Ga₂ScLa(110) slab (No. 225), 5.0 Å film
functional: HISS
density of states within about 0.2 eV of the Fermi energy: 0.955 states/eV per atom

W₂Zr₂C₃(112̄0) slab (No. 166), 6.3 Å film
functional: DFT (PBEsol)
density of states within about 0.2 eV of the Fermi energy: 0.531 states/eV per atom

InNb₃(110) slab (No. 123), 4.8 Å film
functional: DFT (r2SCAN)
density of states within about 0.2 eV of the Fermi energy: 1.228 states/eV per atom

Pt₃Hf₂(001) slab (No. 139), 14.6 Å film
functional: N12
remark: doubtful
density of states within about 0.2 eV of the Fermi energy: 0.832 states/eV per atom

TaVSi (P4/nmm), (100) surface, 15.8 Å film
functional: DFT (PBEsol)
density of states within about 0.2 eV of the Fermi energy: 0.686 states/eV per atom

NiSrSi₃(100) slab (No. 107), 8.3 Å film
functional: hybrid DFT (HSE06)
remark: doubtful
density of states within about 0.2 eV of the Fermi energy: 0.309 states/eV per atom

Ti₅Sb₃, (101) slab, about 7 Å thick, with Hf for the outermost Ti
functional: DFT-LDA
density of states within about 0.2 eV of the Fermi energy: 1.076 states/eV per atom

Ag₂Pd₅Zr(100) slab (No. 139), 6.0 Å film
functional: EV93
density of states within about 0.2 eV of the Fermi energy: 0.509 states/eV per atom

CuAg₆ (No. 148)
functional: HSE12
density of states within about 0.2 eV of the Fermi energy: 0.214 states/eV per atom

SrCaPtAl (R3m), (11-20) surface, 12.9 Å film
functional: DFT (PBEsol)
density of states within about 0.2 eV of the Fermi energy: 0.799 states/eV per atom

half-Heusler PtYbSb(110) slab, 9.2 Å film
functional: hybrid DFT (HSE06)
density of states within about 0.2 eV of the Fermi energy: 0.515 states/eV per atom

TlHg, (110) slab, about 11 Å thick
functional: PBEsol+D3(BJ)
remark: doubtful
density of states within about 0.2 eV of the Fermi energy: 0.469 states/eV per atom